First-principles data

* Ca(OH)Cl (space group P6_3mc): r2SCAN meta-GGA elastic constant C11 87.9 GPa, elastic constant C12 37.5 GPa, elastic constant C13 30.0 GPa, elastic constant C33 56.5 GPa, elastic constant C44 20.6 GPa
* Ba2Y3Si2O8F5 (space group Pba2): r2SCAN meta-GGA elastic constant C44 46.7 GPa, elastic constant C55 43.0 GPa, elastic constant C66 54.1 GPa
* Te2SeO7 (space group Pmn2_1): r2SCAN+rVV10 and r2SCAN elastic constant C44 31.5 GPa, elastic constant C55 22.6 GPa, elastic constant C66 24.5 GPa
* KH4C2PO6 (space group P2_1): r2SCAN meta-GGA elastic constant C44 13.8 GPa, elastic constant C55 17.8 GPa, elastic constant C66 11.8 GPa, elastic constant C15 10.2 GPa, elastic constant C25 -3.2 GPa, elastic constant C35 7.6 GPa
* Ti3O3N2 (space group Cm): r2SCAN meta-GGA elastic constant C44 130 GPa, elastic constant C55 88.1 GPa, elastic constant C66 54.1 GPa, elastic constant C15 7.2 GPa, elastic constant C25 3.3 GPa, elastic constant C35 -1.3 GPa
* CaTi2O2(PO4)2 (space group Fdd2): r2SCAN meta-GGA elastic constant C11 167 GPa, elastic constant C12 65.0 GPa, elastic constant C13 96.7 GPa, elastic constant C22 200 GPa, elastic constant C23 86.9 GPa, elastic constant C33 253 GPa
* CoMn2SiO4 (space group Cm): r2SCAN+U and HSE06 elastic constant C46 -11.8 GPa
* Ga2AlSb3 (space group I-4m2): r2SCAN+rVV10 and r2SCAN elastic constant C11 108 GPa, elastic constant C12 21.3 GPa, elastic constant C13 40.7 GPa, elastic constant C33 88.2 GPa, elastic constant C44 42.8 GPa, elastic constant C66 23.7 GPa
* ordered ZnSn0.5Ge0.5As2 (space group I-4): r2SCAN meta-GGA elastic constant C11 101 GPa, elastic constant C12 47.7 GPa, elastic constant C13 48.5 GPa, elastic constant C33 102 GPa, elastic constant C44 51.0 GPa, elastic constant C66 50.3 GPa
* NiScTeO6 (space group P4_2nm): r2SCAN+U and HSE06 elastic constant C11 211 GPa, elastic constant C12 141 GPa, elastic constant C13 127 GPa, elastic constant C33 342 GPa, elastic constant C44 60.6 GPa, elastic constant C66 145 GPa
* ZnInAlS4 (space group I-4): r2SCAN meta-GGA elastic constant C11 63.8 GPa, elastic constant C12 31.2 GPa, elastic constant C13 37.6 GPa, elastic constant C33 65.1 GPa, elastic constant C44 36.9 GPa, elastic constant C66 33.3 GPa
* chalcopyrite ZnSiAs2 (space group I-42d): r2SCAN meta-GGA elastic constant C11 123 GPa, elastic constant C12 52.4 GPa, elastic constant C13 56.3 GPa, elastic constant C33 120 GPa, elastic constant C44 63.6 GPa, elastic constant C66 60.9 GPa
* half-Heusler VCoGe: r2SCAN meta-GGA elastic constant C11 322 GPa, elastic constant C12 131 GPa, elastic constant C44 103 GPa
* Na3LiP2O7 (space group C222_1): r2SCAN meta-GGA elastic constant C11 109 GPa, elastic constant C12 38.0 GPa, elastic constant C13 34.8 GPa, elastic constant C22 87.0 GPa, elastic constant C23 21.6 GPa, elastic constant C33 104 GPa
* ordered InAs0.25P0.75 (space group P-43m): r2SCAN+rVV10 and r2SCAN elastic constant C11 95.8 GPa, elastic constant C12 54.2 GPa, elastic constant C44 43.6 GPa
* ordered ZnGe0.5Si0.5As2 (space group I-4): r2SCAN meta-GGA elastic constant C11 116 GPa, elastic constant C12 50.7 GPa, elastic constant C13 53.2 GPa, elastic constant C33 114 GPa, elastic constant C44 60.0 GPa, elastic constant C66 58.2 GPa
* Nb2P4O15 (space group P21): r2SCAN meta-GGA elastic constant C44 51.0 GPa, elastic constant C55 37.1 GPa, elastic constant C66 52.9 GPa, elastic constant C15 -9.6 GPa, elastic constant C25 -4.1 GPa, elastic constant C35 -2.3 GPa
* Ag2MgSnSe4 (space group I-4): r2SCAN+rVV10 and r2SCAN elastic constant C11 61.8 GPa, elastic constant C12 47.6 GPa, elastic constant C13 47.0 GPa, elastic constant C33 59.5 GPa, elastic constant C44 15.7 GPa, elastic constant C66 18.9 GPa
* MgTi2O5 (space group P2_1): r2SCAN meta-GGA elastic constant C11 287 GPa, elastic constant C12 91.5 GPa, elastic constant C13 159 GPa, elastic constant C22 270 GPa, elastic constant C23 111 GPa, elastic constant C33 303 GPa
* Mg2InPN4 (space group Pmn2_1): r2SCAN meta-GGA elastic constant C11 288 GPa, elastic constant C12 107 GPa, elastic constant C13 92.7 GPa, elastic constant C22 268 GPa, elastic constant C23 84.3 GPa, elastic constant C33 290 GPa
* Na3VO4·3H2O (space group R3): r2SCAN meta-GGA elastic constant C15 8.0 GPa
* ZnGaAlS4 (space group I-4): r2SCAN meta-GGA elastic constant C11 73.9 GPa, elastic constant C12 35.5 GPa, elastic constant C13 40.6 GPa, elastic constant C33 81.8 GPa, elastic constant C44 44.5 GPa, elastic constant C66 43.6 GPa
* LaMg2VN4 (space group Pmn2_1): r2SCAN meta-GGA elastic constant C11 189 GPa, elastic constant C12 114 GPa, elastic constant C13 106 GPa, elastic constant C22 147 GPa, elastic constant C23 74.4 GPa, elastic constant C33 209 GPa
* ordered CdGe0.5Si0.5As2 (space group I-4): r2SCAN+rVV10 and r2SCAN elastic constant C11 101 GPa, elastic constant C12 50.8 GPa, elastic constant C13 54.7 GPa, elastic constant C33 86.5 GPa, elastic constant C44 44.5 GPa, elastic constant C66 41.5 GPa